ordered PdSe0.75S1.25 (R3) / WC / calculated band gap 0.0 eV
Sc2InN3(100) surface (P2_1/m), 16.6 Å thick film / DFT (PBEsol) / work function Φ 5.2 eV
Ba2IrO4 (I4/mmm), N substituting for O (next to 1 Ir), 1 in 20 / DFT (PBE) (remark: doubtful: it includes the strain energy of another functional's geometry) / substitutional energy 3.8 eV
SnGeCr2Te6, 2D sheet / SCAN (remark: doubtful) / E_vac − E_CBM 4.5 eV
Mg4ZnO5 (C2/m), (100) surface, 4.3 Å film / DFT-LDA (remark: doubtful: it includes the strain energy of another functional's geometry) / surface formation energy 3.4 J/m²
delta-Al3Ni2(0001) surface, 14.6 Å thick film / PET-OMat-S (machine-learned potential) / surface formation energy 1.7 J/m²
gamma-Ge3N4, Al substituting for Ge (4-fold site), substituted fraction x = 1/12 / DFT (PBEsol) (remark: doubtful: it includes the strain energy of another functional's geometry) / substitutional energy -0.8 eV
MoSTe (P-3m1), 2D sheet, 2L / PBE+D3(BJ) / mean nearest-neighbor separation 2.518 Å / thickness t measured between outermost atomic centres 10.08 Å / average interlayer distance d 6.829 Å
HfSSe, neutral Hf monovacancy (next to 1 S and 5 Se) in a sheet, 27-atom host supercell, chemical potentials taken from the elemental phases / DFT (PBEsol) (remark: doubtful: it includes the strain energy of another functional's geometry) / E_form 5.9 eV
wurtzite CdTe(10-10) surface (P6_3mc), 4.0 Å thick film / HSE06@PBE / E_vac − E_CBM 3.3 eV [observed: CdTe (zinc blende, F-43m): electron affinity 4.3 eV]
GaAl2As2Sb(010) surface (Cm), 8.4 Å thick film / DFT (PBE) / IP 5.1 eV
ordered SnSe1.75S0.25 (R3m) / PET-OMat-S (machine-learned potential) / heat of formation -0.3 eV per atom
wurtzite MgTe (P63mc) / HSE06@PBE / calculated largest energy gap near the Fermi level 3.186 eV / calculated energy gap between occupied and unoccupied states 3.186 eV [observed: band gap 3.49 eV (β, wurtzite, direct)]
CuPt-ordered Ga0.5Al0.5As, Mg substituting for Al, substituted fraction x = 1/7 / DFT (PBEsol) / lattice parameter a 4.015 Å / lattice parameter c 19.82 Å / average distance from the impurity site to the 4 nearest atoms 2.555 Å / volume change per atom 1.035 %
WTiTe2Se2, sheet / DFT (PBEsol) (remark: doubtful) / lattice parameter a 3.348 Å
layered LiMoO2(11-20) surface (R-3m), 5.5 Å thick film / DFT (PBE) / E_vac − E_CBM 3.0 eV